Calculated properties

## Mg4RhPd2Au (space group R-3m)
DFT-r2SCAN results
Re(ε) at 633 nm: -10
ε2 at 633 nm: 12

## SnN2Te2 (space group C2/m)
r2SCAN+rVV10 results
Re(ε) at 633 nm: 10
ε2 at 633 nm: 5.0

## YCu6Al5 (space group Fddd)
DFT-r2SCAN results
Re(ε) at 633 nm: -1.4
ε2 at 633 nm: 25

## Y2Rh3Au (space group R-3m)
DFT-r2SCAN results
Re(ε) at 633 nm: -1.9
ε2 at 633 nm: 27

## Y2PtSn4 (space group Amm2)
DFT-r2SCAN results
Re(ε) at 633 nm: 2.3
ε2 at 633 nm: 27

## Ti5Rh4Cu (space group P4/mmm)
DFT-r2SCAN results
Re(ε) at 633 nm: 0.85
ε2 at 633 nm: 11

## SrCaAuSn (space group F-43m)
DFT-r2SCAN results
Re(ε) at 633 nm: -3.1
ε2 at 633 nm: 12

## Sc4AsS2 (space group Cmcm)
DFT-r2SCAN results
Re(ε) at 633 nm: -0.20
ε2 at 633 nm: 12

## Sc2TaRu3 (space group Cmmm)
DFT-r2SCAN results
Re(ε) at 633 nm: 8.3
ε2 at 633 nm: 25

## Ca2Sc4As3O2 (space group I4/mmm)
DFT-r2SCAN results
Re(ε) at 633 nm: 3.2
ε2 at 633 nm: 3.7

## Ba2PtAu6Bi (space group C2/m)
DFT-r2SCAN results
Re(ε) at 633 nm: -5.3
ε2 at 633 nm: 17

## Ru6Ga5Sb (space group Immm)
DFT-r2SCAN results
Re(ε) at 633 nm: 6.9
ε2 at 633 nm: 8.2

## Hf2VAuN (space group P4/mmm)
DFT-r2SCAN results
Re(ε) at 633 nm: 9.2
ε2 at 633 nm: 20

## ZrIrSn (space group F-43m)
DFT-r2SCAN results
Re(ε) at 633 nm: 15
ε2 at 633 nm: 2.5

## Zr6WIr5 (space group Immm)
DFT-r2SCAN results
Re(ε) at 633 nm: -1.3
ε2 at 633 nm: 23

## Li2Ta3N5 (space group C2/m)
DFT-r2SCAN results
Re(ε) at 633 nm: 2.0
ε2 at 633 nm: 5.0

## Au2NiAl (space group P4mm)
DFT-r2SCAN results
Re(ε) at 633 nm: -11
ε2 at 633 nm: 13

## Nb2SeS3 (space group P3m1)
r2SCAN+rVV10 results
Re(ε) at 633 nm: 10
ε2 at 633 nm: 6.1

## Sc6GeAs3S2 (space group C2/m)
DFT-r2SCAN results
Re(ε) at 633 nm: 7.5
ε2 at 633 nm: 10

## Ti4BN2 (space group Cmcm)
DFT-r2SCAN results
Re(ε) at 633 nm: 0.52
ε2 at 633 nm: 16

## BaCu2Al3 (space group P6/mmm)
DFT-r2SCAN results
Re(ε) at 633 nm: -8.9
ε2 at 633 nm: 25

## RhIrSe6 (space group P-1)
DFT-r2SCAN results
Re(ε) at 633 nm: 14
ε2 at 633 nm: 20

## MoCuAl2 (space group Cmmm)
DFT-r2SCAN results
Re(ε) at 633 nm: 0.14
ε2 at 633 nm: 21

## Ca2Co5C4 (space group Fmmm)
DFT-r2SCAN results
Re(ε) at 633 nm: 5.9
ε2 at 633 nm: 19